Simulation summary

Q: What does r2SCAN meta-GGA give for a Ga atom (bonded to 4 O at 1.81 to 1.92 Å) (the 3rd highest in coupling of 6 such) in amorphous Ga-Zn oxide (Ga:Zn = 1:1) (defect-free, quenched sample 3) (remark: such values missed their lab check; a learned potential made the glass)?
A: The ⁷¹Ga quadrupolar coupling constant C_Q is -12.3 MHz and the EFG asymmetry parameter η is 0.76.

Q: What does HSE06 on r2SCAN+rVV10 geometries give for a parallel bilayer of CdI2-type ZnBr2 on GaSe in AbbA BcA stacking (site order bottom to top, uppercase = anion, coherently strained layers) (remark: not checked against measurements)?
A: The computed VBM–CBM gap is 2.92 eV.

Task: estimate the G0W0@ωB97X-D3(BJ)//ωB97X-D3(BJ) result for gaseous RuF2 (name: ruthenium difluoride) (remark: not checked against measurements).
Answer: vertical ionization energy from occupied level 7 (counted from the HOMO, degenerate levels as one) 14.0 eV, vertical ionization energy from occupied level 8 (counted from the HOMO, degenerate levels as one) 14.3 eV, vertical ionization energy from occupied level 9 (counted from the HOMO, degenerate levels as one) 14.5 eV, vertical ionization energy from occupied level 10 (counted from the HOMO, degenerate levels as one) 15.8 eV, vertical ionization energy from occupied level 11 (counted from the HOMO, degenerate levels as one) 15.9 eV and vertical ionization energy from occupied level 12 (counted from the HOMO, degenerate levels as one) 16.9 eV

Task: estimate the ωB97M-V/SMD//B3LYP-D4 result for the aqueous cleavage of the Si-O bond of Si-OH at a bridgehead of the cage Si(OSiH2O)3SiH (a cluster model of SiO2) by water (+3 explicit H2O, pure H2O, associative) (remark: this method missed its lab check; the change with temperature is unreliable).
Answer: Gibbs free energy of activation ΔG‡ at 80 °C for the greatest climb from the reactants or any previously reached minimum 97.2 kJ/mol, log10 k (Eyring, per bond, k in s⁻¹, 80 °C, pure water) -1.5, Gibbs free energy of activation ΔG‡ at 160 °C for the greatest climb from the reactants or any previously reached minimum 113.7 kJ/mol and log10 k (Eyring, per bond, k in s⁻¹, 160 °C, pure water) -0.8

Task: estimate the HSE06-D3(BJ)//r2SCAN+rVV10 with a ωB97M-V cluster correction result for the etch step (*Ge)GeCl3 → *GeCl + GeCl2(g) (GeCl2 leaving; once the site has reacted with 2 HCl) on Ge(100)-(2×1), with one H on each dimer atom (1.28 nm² cell) (remark: r2SCAN+rVV10 missed its lab check on barriers; may include the relief of strain in an etched pit).
Answer: backward activation energy E_a,b (adsorbed products as reference) 0.36 eV

Q: What does DD-PBE0 on HSE06 geometries give for a Nb-for-Ga substitution in gallium(III) phosphide (GaP) (charge +1, spin 1/2, about D2d symmetry, nucleus: P with 3 Ga at 2.39 to 2.41 Å and 1 Nb at 2.42 Å, 2.42 Å from the atom with the most spin, mean of 4 alike) (remark: the isotropic part lacks core polarization)?
A: The ³¹P isotropic hyperfine interaction a_iso is -44.3 MHz and the axial hyperfine parameter b of phosphorus-31 (with A∥ = a + 2b) is -3.04 MHz.

Q: What does r2SCAN+rVV10 give for the reaction BH2* → BH* + H* (decomposition of an adsorbed fragment; the group's H moves to a surface Si atom that is three or more bonds from its site, and its B atom bonds to a surface Si atom that is two bonds from its site) at two neighbouring rebonded atoms at a step's foot (Si-BH2 and Si-H) on otherwise clean Si(001)-(2×1) with rebonded SB step edges (in-plane supercell area 4.73 nm²) (remark: not checked against measurements; a bare dimer is flat rather than buckled in some state; its electronic state is in doubt; the steps were kept buckled, though a level form with spins is lower in some methods; the surface rearranged as it relaxed)?
A: The net energy change on reaction, ΔE is -0.87 eV.

Q: What does r2SCAN+rVV10 give for the ligand transfer F* + AlH(CH3)2 → H* + AlF(CH3)2, which hands H to a top In atom (originally bonded to 3 O and 3 F) on fluorinated (111) surface of cubic bixbyite In₂O₃, 3.4 F atoms/nm² (1.78 nm² slab cell)?
A: The atomic charge of the reacting In atom at the transition state from Bader analysis is 1.76 e, the atomic charge of the reacting F atom at the transition state from Bader analysis is -0.83 e, the atomic charge of the reacting Al atom at the transition state from Bader analysis is 2.42 e and the atomic charge of the reacting H atom at the transition state from Bader analysis is -0.45 e.

Task: estimate the ωB97M-V/SMD//B3LYP-D4 result for the first transition state in the aqueous oxidation of the Si-Si bond of Si(SiH3)(OH)2-SiH3 (a cluster model of silicon) by HO2⁻ (no further explicit waters, etchant at 1 mol/L, multistep oxidation; at this point: Si-O forms and H transfer).
Answer: Wiberg bond index (WBI) for the Si-Si bond to the departing group 0.89, charge of the central Si in Knizia's intrinsic atomic orbital scheme 1.11 e, partial charge on the leaving silicon from intrinsic atomic orbital analysis 0.28 e and Si-O WBO (bond being formed) 0.15

Q: What does DFT (PBEsol) give for the TiC(100)-supported Pt_3 cluster (bare support) (most stable structure located, not reacted with the substrate) (remark: the same calculation in r2SCAN+rVV10 missed its lab check; the program warned about an electronic state)?
A: The E_b = (E_slab + n E_atom − E_cluster/slab)/n is 5.66 eV.

Task: estimate the r2SCAN meta-GGA result for a Mg-for-Hf substitution in ferroelectric orthorhombic hafnia (spin-polarized, total moment 1 μB at charge state -1 and 0 μB at charge state -2) (remark: one charge is never the lowest (negative U); such energies were too low in their lab check).
Answer: vertical transition energy for radiative electron capture, initial charge state -1 3.32 eV and E_abs for hole photoemission to the valence band from q = -1 (vertical) 1.62 eV

Task: estimate the binary-encounter-Bethe (BEB) theory on G0W0 levels//ωB97X-D3(BJ) result for gaseous RuF2(NH2) (name: amidodifluororuthenium) (remark: not checked against measurements; a ground state's spin is unsure).
Answer: peak electron-impact total ionization cross section (TICS) 10.9 Å² and electron energy E_max at peak ionization cross section 93 eV

Q: What does HISS give for a Ga dangling bond back-bonded to three N atoms near the interface of SiO₂ on the polar faces of Al₀.₂₅Ga₀.₇₅N (0.6 Å into the Al0.25Ga0.75N from interface 1, the metal face, (0001), of Al0.25Ga0.75N against SiO2, total charge 0, reaction: among the atoms of Ga-H + NH3, a step that breaks Ga-H, Ga-O and N-H and forms Al-N, Al-H, Ga-O and H-H) (remark: one path at one site in one model; a more direct path may be much lower; the H2 is bound to the site; not checked against measurements)?
A: The ΔE‡ (forward) is 2.10 eV and the reverse activation energy is 0.71 eV.

Q: What does r2SCAN on r2SCAN+rVV10 geometries give for a Co atom (in C12H9Co2O6; bonded to 4 C; one of 2 alike) of reacted dicobalt hexacarbonyl tert-butylacetylene (split into C12H9Co2O6 (on Pt) and H (on Pt)) on bare Pt(111) (coverage 0.94 per nm²) (remark: other products may be lower)?
A: The ground-state partial charge on Co from Bader analysis is 0.57 e, the net Bader charge of the core-ionized cobalt atom, core-hole charge included is 0.41 e and the number of electrons gained by the adsorbate on core-hole formation from Bader analysis, which overestimates the charge transfer is 0.99.

Task: estimate the r2SCAN+rVV10 result for one adsorbed B atom on the bare (100) surface of ZrN (remark: the program warned about an electronic state).
Answer: shortest distance to an N atom at the most stable adsorption site 1.43 Å, adatom height at the lowest-energy site, relative to the outermost atom of the clean surface 1.17 Å, Bader charge at the preferred adsorption site -0.07 e and magnitude of the adatom's Hirshfeld magnetic moment (spin only) at the lowest-energy site 0.00 μ_B

Q: What does r2SCAN+rVV10 give for a free-standing (100) film of 6 cation layers cut from body-centred tetragonal (P42/mnm) AlN (indexed on a 5.3 × 5.3 × 3.1 Å cell, 2×1 cell, with 3 H2O taken up on each face per 33 Å² cell) (remark: not checked against measurements; sensitive to the arrangement of H; the k-mesh can miss a band edge)?
A: The EA (bulk band edge, mean of both faces) is 0.98 eV.

Q: What does rev-vdW-DF2 give for CH₃O* on Ir(111) at an acac precoverage of 3.1 nm⁻² (1.61 nm² cell, acac: acetylacetonate) (remark: the layer has a lower arrangement that the search missed; the search may have missed a lower arrangement of the layer)?
A: The q_Bader(ads) is -0.49 e, the change in surface work function after adsorption is 0.03 eV and the top harmonic vibrational frequency of the adsorbed species is 2857 cm-1.

Task: estimate the PBEsol (partly with r2SCAN force constants) + T-matrix result for interstitial Cu in C (space group Fd-3m) (neutral, 1 unpaired electron) (remark: not checked against measurements; leaves out scattering by the defect's spin or reorientation; rough, as its electronic state depends on the k-points; the force constants are rough).
Answer: lowest frequency of resonant phonon scattering, identified from phase shifts, sharp or broad 3.1 THz

Task: estimate the PBEsol on r2SCAN geometries result for Mn diffusing by the vacancy mechanism in orthorhombic zirconium disilicide (ZrSi₂) (space group Cmcm, no. 63) (on Zr's site, paired with a Zr vacancy, axes c < a < b) (remark: the same calculation in r2SCAN missed its lab check).
Answer: activation energy for diffusion with a frozen-in vacancy concentration 3.84 eV

Q: What does r2SCAN meta-GGA give for an O atom (bonded to 3 Ga; to 4 Ga without the defect; 3.96 Å from the defect) at an O vacancy with one H 2.5 Å away (charge -1; as H on metal; the missing O was bonded to 3 Ga; the metals nearest to the vacant site are Ga at 1.1 Å, Ga at 1.6 Å, Ga at 2.5 Å, Ga at 3.1 Å and Ga at 3.4 Å) in non-crystalline Ga₂O₃ (remark: such values missed their lab check; a learned potential made the glass; metals trap two of the electrons)?
A: The ¹⁷O C_Q is 3.41 MHz and the EFG asymmetry parameter η is 0.88.

Task: estimate the ωB97X-D3(BJ) result for the product complex of the gas-phase oxygen transfer Ir(CH2CHCH2)(CO)2 + N2O → IrO(CH2CHCH2)(CO)2 + N2 (spin-zero state) (remark: spin-contaminated).
Answer: entropy difference ΔS vs. free reactants (298 K, 1 bar) -108.6 J/(mol K), Hirshfeld partial charge summed over the first reactant's atoms 0.30 e and absolute net spin population of the first-reactant fragment 0.71

Q: What does r2SCAN+rVV10//rev-vdW-DF2 give for the reaction Ru(PhEt)(chd)(g) + 37/2 O2(g) → Ru(s) + 14 CO2(g) + 9 H2O(g) (PhEt: ethylbenzene, chd: 1,3-cyclohexadiene) (remark: this method missed its lab check, putting depositions too far uphill)?
A: The reaction energy from total electronic energies is -76.04 eV, the reaction free energy ΔG(T = 200 °C, p_i = 1 bar for each gas) is -77.75 eV, the reaction free energy ΔG(T = 300 °C, p_i = 1 bar for each gas) is -78.20 eV and the reaction free energy ΔG(T = 400 °C, p_i = 1 bar for each gas) is -78.66 eV.

Task: estimate the HSE06 hybrid DFT result for a C-for-O substitution in m-zirconium dioxide (three-coordinate oxygen site, defect charge -2).
Answer: on-site spring constant k_min of carbon in the most compliant direction 4.0 eV/Å², on-site IFC of C (intermediate axis) 20.8 eV/Å² and on-site spring constant k_max of carbon in the direction of greatest stiffness 37.2 eV/Å²

Task: estimate the rev-vdW-DF2 result for the reaction Ti(CH3)2Cp2* → Ti(cyclo[CCHCHCHCH])(CH3)2(Cp)* + H* on Si/Ti-terminated Ti5Si3(0001) (remark: this method puts whole depositions too far uphill; the program warned about an electronic state; an adsorbate's ring lies on the surface, and has nearly left its metal).
Answer: reaction energy at infinite separation of the adsorbed species -1.57 eV

Task: estimate the harmonic transition-state theory on optB88-vdW//rev-vdW-DF2 result for the surface reaction SiH₄* → SiH₃* + H* on silicon-terminated TaSi₂(101̄2) precovered with 7.9 CH₃/nm² (slab cell with a surface area of 1.53 nm²) (remark: the same calculation in rev-vdW-DF2 missed its lab check on clean surfaces' barriers; the layer has a lower arrangement that the search missed; the surface itself rearranges; the layer rearranges into a higher form than its reference, and a lower one may exist; any barrier to entering the layer is left out).
Answer: log10 γ (reaction probability per gas-phase collision with the surface, no blocking by the layer, 300 °C) -0.1

Task: estimate the r2SCAN+rVV10 result for a C atom (in a molecule with no bond to the surface; bonded to N and 2 C; C-N 1.35 Å, C-C 1.40 to 1.41 Å) of intact adsorbed benzotriazole on α-cristobalite SiO2(101) with 2.4 OSiMe3 and 2.4 OH per nm² (coverage 0.61 per nm²) (remark: one of several forms of this termination).
Answer: height h above the top non-H atom of the adsorbate-free slab -0.3 Å

Q: What does r2SCAN meta-GGA give for an In atom (bonded to 5 O at 2.07 to 2.27 Å) in amorphous In-Ga-Zn oxide (In:Ga:Zn = 10:1:1) (defect-free, quenched sample 5) (remark: such values missed their lab check, which had only other elements; a learned potential made the glass)?
A: The QCC C_Q for In-115 is 198 MHz and the EFG asymmetry parameter η is 0.73.

Q: What does HSE06 on r2SCAN+rVV10 geometries give for GaN with dual cation substitution by Ca (12.5%) and Ge (12.5%) in the layered-hexagonal (h-BN-type) phase, layers held planar (fully relaxed, single Ga₃₆Ca₆Ge₆N₄₈ SQS) (remark: this method missed its lab check)?
A: The computed VBM–CBM gap (counting any defect levels) is 2.16 eV.

Q: What does r2SCAN meta-GGA give for an Ag-for-Si substitution in zinc-blende SiGe (chemically ordered alloy, total spin moment of 2 μ_B in the -1 charge state and 1 μ_B in the -2 charge state) (remark: the spin is unsure; such values missed their lab check)?
A: The reorganization energy in charge state -1, from the optimized geometry of charge state -2 is 0.06 eV, the Huang–Rhys factor S for relaxation in charge state -1 from the geometry of charge state -2 is 5.7, the 1D effective phonon energy ħΩ, charge -1, -1/-2 CCD is 11 meV, the reorganization energy in charge state -2, from the optimized geometry of charge state -1 is 0.07 eV, the Huang–Rhys factor S for relaxation in charge state -2 from the geometry of charge state -1 is 5.2 and the 1D effective phonon energy ħΩ, charge -2, -1/-2 CCD is 14 meV.

Q: What does r2SCAN meta-GGA give for a C-for-N substitution in sinoite (disilicon dinitride oxide) (spin-polarized, total moment 0 μB at charge state +1 and 1 μB at charge state 0) (remark: a lower electronic state was found; one charge would lose its carrier to a band; such values missed their lab check)?
A: The spectral width of the emission at T = 0 K (e⁻ capture, initial q = +1) is 0.52 eV.

Task: estimate the TASK result for near-interfacial O_i defect in an a-Al₂O₃/a-InGaZnO₄ stack (4.1 Å into the amorphous InGaZnO4 from interface 2, bonded to 1 Ga + 1 O + 1 Zn at charge 0, bonded to 1 Al + 2 In + 1 Zn at charge -2) (remark: one site in one model; includes a wider rearrangement of the stack; not converged with the cell's size; its depth differs with its charge; the same calculation in HSE06 missed its lab check).
Answer: effective correlation energy U_eff at charge state -1 -0.06 eV

Task: estimate the harmonic transition-state theory on rev-vdW-DF2 result for AlCl₂(a) → AlCl(a) + Cl(a) on the Rh(100) facet (remark: this method missed its lab check on barriers).
Answer: base-10 logarithm of the forward reaction rate constant in s⁻¹ at 200 °C 11.8, base-10 logarithm of the forward reaction rate constant in s⁻¹ at 300 °C 11.9, base-10 logarithm of the forward reaction rate constant in s⁻¹ at 400 °C 11.9 and log10 of the site-normalized backward rate constant in s⁻¹ at unit coverages, 300 °C 6.5